Computed values

Within r2SCAN meta-GGA, the (001) face of orthorhombic Mn₂CoSn (Imm2, #44) (Mn termination above Co) is found to have a WF of 4.33 eV.

Within r2SCAN meta-GGA, the (001) face of orthorhombic Ni₂SnP (Pnma, #62) (Ni (out of 4 Ni) termination above SnP, 3 Ni (out of 4 Ni) and SnP) is found to have a WF of 4.48 eV.

The (001) face of tetragonal MgPd₄Au₃ (I4/mmm, #139) (2 Pd termination above MgAu) was studied in r2SCAN meta-GGA, where its WF equals 4.95 eV.

Within r2SCAN meta-GGA, the (010) surface of Sc5Rh2In4 (Pbam) (ending in half a plane of Sc over In) is found to have a WF of 3.63 eV.